DFT results

PdCrSb₂ (No. 164) by SevenNet-0 (machine-learned potential) -> enthalpy of formation -0.2 eV atom⁻¹